First-principles data

[GGA-PBEsol] Cr2Ru3Al intermetallic (space group P-3m1), (21-32) facet: surface energy γ = 2.9 J/m^2
[r²SCAN] Nb2ReCoB3 (space group Cmcm), (113) surface: surface energy γ = 3.0 J/m^2
[r²SCAN] Ti5CrIn2 intermetallic (space group I4/mcm), (110) facet: surface energy γ = 1.5 J/m^2
[r²SCAN] niobium selenide Nb2Se3 (space group P21/m), (10-1) facet: surface energy γ = 0.1 J/m^2
[r²SCAN] vanadium tungsten germanide V8WGe (space group R-3m), (11-20) facet: surface energy γ = 2.5 J/m^2
[r²SCAN] Ta2ReOs3Al2 intermetallic (space group Pn-3m), (110) facet: surface energy γ = 3.0 J/m^2
[r²SCAN] Ti4Mo2Fe7 intermetallic (space group R-3m), (11-26) facet: surface energy γ = 2.6 J/m^2
[r²SCAN] cobalt aluminum silicide Co5Al4Si (space group P4/mmm), (001) facet: surface energy γ = 2.6 J/m^2